SiO2(101) in the α-cristobalite structure, with 2.4 trimethylsilyl ether (OSiMe3) groups and 2.4 OH per nm², reaction O-H* + ZnEt2 → O-ZnEt* + C2H6 (first ligand exchange), 1.63 nm² cell by r2SCAN+rVV10 → zero-point correction to the activation barrier (from the adsorbed state) -0.10 eV, zero-point correction to the transition-state energy (relative to the separated reactants) -0.05 eV, zero-point correction to the adsorption energy before reaction 0.05 eV, zero-point correction to the reaction energy (from the separated reactants to the separated products) 0.05 eV
Si(100)-(2×1), with one OH and one H on each dimer, and every OH on the same side of the row, reaction O-H* + ZrCp(NMe2)3 → O-Zr(C5H5)(NMe2)2* + HNMe2 (first ligand exchange), 1.18 nm² cell by r2SCAN+rVV10 (remark: the saddle may be that of another motion) → zero-point correction to the activation barrier (from an intermediate) 0.01 eV, zero-point correction to the transition-state energy (relative to the separated reactants) 0.09 eV
hydroxylated monoclinic HfO2(-111) surface bearing 2.3 terminal OH and 2.3 bridging OH per nm², reaction O-AlMe2* + H2O → O-AlMe(OH)* + CH4 (co-reactant's ligand exchange; following O-H* + AlMe3 → O-AlMe2* + CH4; the grafted Al is bonded to one O and one OH of the surface), 1.31 nm² cell by r2SCAN+rVV10 → zero-point correction to the activation barrier (from the adsorbed state) -0.11 eV, zero-point correction to the transition-state energy (relative to the separated reactants) 0.01 eV, zero-point correction to the adsorption energy before reaction 0.12 eV, zero-point correction to the reaction energy (from the separated reactants to the separated products) 0.08 eV
2×1-reconstructed Si0.5Ge0.5(100) surface, one Cl per dimer atom, etch step (*Ge)2(*GeCl)SiCl + Cl(g) → (*Ge)(*GeCl)SiCl2 + *Ge• (Cl• breaking the Si-Ge back bond, from the Si side), at a site where one Si atom starts bonded to Cl at 2.04, Ge at 2.38, Ge at 2.39, Ge at 2.46 Å, 1.22 nm² cell by r2SCAN+rVV10 (remark: one random arrangement of the alloy; the saddle may be that of another motion) → zero-point correction to the activation barrier (from the adsorbed state) 0.00 eV
Ge(111) with one Br bonded to every outermost Ge atom, etch step (*Ge)3GeBr + HCl(g) → (*Ge)2GeBrCl + *GeH (HCl breaking the Ge-Ge back bond), 1.25 nm² cell by r2SCAN+rVV10 → zero-point correction to the activation barrier (from the adsorbed state) -0.06 eV, zero-point correction to the transition-state energy (relative to the separated reactants) -0.04 eV, zero-point correction to the adsorption energy before reaction 0.02 eV, zero-point correction to the reaction energy (from the separated reactants to the product) 0.05 eV
GaN(0001), with OH on three in four of the top Ga atoms and H2O on the rest, reaction O-H* + Ti(NMe2)4 → O-Ti(NMe2)3* + HNMe2 (first ligand exchange), 1.05 nm² cell by r2SCAN+rVV10 (remark: other bonds change too; the polar slab has an unscreened field; the saddle covers only a later part of the step; the saddle may be that of another motion) → zero-point correction to the activation barrier (from the start of the path) -0.02 eV, zero-point correction to the transition-state energy (relative to the separated reactants) 0.03 eV
β-Si3N4(0001) with 6.0 × 10¹⁴ Cl/cm² and 6.0 × 10¹⁴ NH/cm², etch step (*N)2(*NH)SiCl + HF(g) + HF(g) → (*N)2SiClF + *NH2 + HF(g) (HF breaking the Si-N back bond (to *NH), with a second HF as the proton's relay), 1.50 nm² cell by r2SCAN+rVV10 → zero-point correction to the activation barrier (from the adsorbed state) 0.05 eV, zero-point correction to the transition-state energy (relative to the separated reactants) 0.17 eV, zero-point correction to the co-adsorption energy of both molecules before reaction 0.12 eV
clean AlN(11-20), reaction AsH3(g) → AsH2* + H* (dissociative adsorption; AsH2 goes to the Al atom and H to the N atom) at two bonded surface atoms (bare Al and bare N), 1.07 nm² cell by r2SCAN+rVV10 → zero-point correction to the activation barrier (from the adsorbed state) -0.11 eV, zero-point correction to the transition-state energy (relative to the separated reactants) -0.04 eV, zero-point correction to the adsorption energy before reaction 0.07 eV, zero-point correction to the reaction energy (from the separated reactants to the product) 0.12 eV
pristine Al(111) surface, reaction Ti(NMe2)4 → Ti(NMe2)3* + NMe2* (dissociative adsorption), 1.10 nm² cell by r2SCAN+rVV10 (remark: crowded by its periodic images; the saddle covers only part of the step; the saddle may be that of another motion) → zero-point correction to the activation barrier (from the adsorbed state) -0.05 eV, zero-point correction to the transition-state energy (relative to the separated reactants) -0.03 eV
clean m-ZrO2(-111), ligand transfer O* + SiF4 → O-SiF3* + F*, which hands F to a top Zr atom (originally bonded to 6 O), 1.33 nm² cell by r2SCAN+rVV10 (remark: the saddle covers only a later part of the step) → zero-point correction to the activation barrier (from the adsorbed state) -0.02 eV, zero-point correction to the transition-state energy (relative to the separated reactants) 0.03 eV
clean GaAs (110) facet, reaction Bi(CH3)3(g) → Bi(CH3)2* + CH3* (dissociative adsorption; Bi(CH3)2 goes to the As atom and CH3 to the Ga atom) at two bonded surface atoms (bare Ga and bare As), 1.35 nm² cell by r2SCAN+rVV10 → zero-point correction to the activation barrier (from the adsorbed state) -0.05 eV, zero-point correction to the transition-state energy (relative to the separated reactants) 0.00 eV, zero-point correction to the adsorption energy before reaction 0.04 eV, zero-point correction to the reaction energy (from the separated reactants to the product) 0.03 eV